BiGeTe3 (P-31m) was studied in r²SCAN+rVV10, where its density equals 6.48 g/cm³, its energy above the lowest-energy combination of other phases equals -38 meV/atom and its cohesive energy of the solid equals 3.01 eV/atom.
CeNaCs2F6 (R-3m) was studied in r²SCAN+U, where its density equals 4.36 g/cm³ and its energy above the lowest-energy combination of other phases equals 36 meV/atom.
Within r2SCAN, BaCaHf2O6 (I-42m) is found to have a density of 7.63 g/cm³, an energy above the lowest-energy combination of other phases of 52 meV/atom and a cohesive energy of the solid of 6.99 eV/atom.
Within r2SCAN, Cs2Sb2O5 (P4/nmm) is found to have a density of 4.66 g/cm³, an energy above the lowest-energy combination of other phases of 165 meV/atom and a cohesive energy of the solid of 3.80 eV/atom.
Experimentally, V6O13 (C2/m) has a density of 3.9 g/cm³ (monoclinic). Within r2SCAN, V6O13 (C2/m) is found to have a density of 3.49 g/cm³, an energy above the lowest-energy combination of other phases of 78 meV/atom, a cohesive energy of the solid of 5.93 eV/atom and a DOS(E_F) of 0.35 per eV per atom.
Within r2SCAN, CrMn3Mg2O8 (P-1) is found to have a density of 4.40 g/cm³ and a cohesive energy of the solid of 5.22 eV/atom.
CsNiC2N2 (C2/m) was studied in r2SCAN, where its density equals 3.23 g/cm³, its energy above the lowest-energy combination of other phases equals 276 meV/atom and its cohesive energy of the solid equals 4.99 eV/atom.
Ir2Mg3Ba12 (Immm) was studied in r2SCAN, where its density equals 4.52 g/cm³, its cohesive energy of the solid equals 2.67 eV/atom and its DOS(E_F) equals 0.80 per eV per atom.
MoTaBa2O6 (Fm-3m) was studied in r²SCANh, where its density equals 7.82 g/cm³.
LuHf2N2 (R-3m) was studied in r2SCAN, where its density equals 12.78 g/cm³, its energy above the lowest-energy combination of other phases equals 16 meV/atom, its cohesive energy of the solid equals 6.96 eV/atom and its DOS(E_F) equals 0.39 per eV per atom.
TcCrLa2O8 (P-1) was studied in PBE+U, where its density equals 5.68 g/cm³.
Within r²SCAN+rVV10, AgNbSe2 (P-6m2) is found to have a density of 6.94 g/cm³, a cohesive energy of the solid of 4.50 eV/atom and a DOS(E_F) of 0.165 per eV per atom.